Compound	Symmetry	Case	Theory	Result
VWS2Se2	No. 8	-	r2SCAN+SOC	average DOS within approximately ±0.2 eV of the Fermi level 0.466 states/eV per atom
AlNiCu	No. 99	-	PBEsol+SOC	average DOS within approximately ±0.2 eV of the Fermi level 0.505 states/eV per atom
MgY3O	Pm-3m	on the lattice of MgSc3O	HSE06	average DOS within approximately ±0.2 eV of the Fermi level 0.448 states/eV per atom
Ti4IrAg	No. 123	-	vdW-DF2	average DOS within approximately ±0.2 eV of the Fermi level 0.592 states/eV per atom
In2GaAsBi2	No. 119	with the lattice vectors of In2GaAsSb2	LDA	average DOS within approximately ±0.2 eV of the Fermi level 0.046 states/eV per atom
Ag2Ni2AsP	No. 99	-	LDA	average DOS within approximately ±0.2 eV of the Fermi level 0.694 states/eV per atom
Mo2Cu3Ag3	No. 38	with the lattice vectors of Mo2Ru3Ag3	AM05	average DOS within approximately ±0.2 eV of the Fermi level 0.942 states/eV per atom
GeSn3	No. 122	-	r2SCAN	average DOS within approximately ±0.2 eV of the Fermi level 0.021 states/eV per atom
TiCu2Ga	No. 225	with the lattice vectors of TiCu2Al	r2SCAN	average DOS within approximately ±0.2 eV of the Fermi level 0.394 states/eV per atom; average Fermi velocity 5.302 10⁵ m/s; directionally averaged bare plasma frequency 4.823 eV; bulk resistivity × MFP, directional mean 11.59 10⁻¹⁶ Ω m²
ZrNi2Ag3	No. 191	with the lattice vectors of ZrNi2Zn3	LDA	average DOS within approximately ±0.2 eV of the Fermi level 0.562 states/eV per atom; largest single-site spin moment (m_max) 0.000 Bohr magnetons
Ti3Zn2Si	P4/mmm	on the lattice of Ti3Zn2Ga	r2SCAN	average DOS within approximately ±0.2 eV of the Fermi level 0.911 states/eV per atom; directionally averaged bare plasma frequency 4.245 eV; bare in-plane plasma frequency ωp,ab 4.812 eV; c-axis unscreened plasma energy 2.780 eV; bulk resistivity × MFP, directional mean 10.07 10⁻¹⁶ Ω m²; (ρλ)_ab 7.614 10⁻¹⁶ Ω m²
CuSiAsSe	No. 160	-	HLE17	average DOS within approximately ±0.2 eV of the Fermi level 0.045 states/eV per atom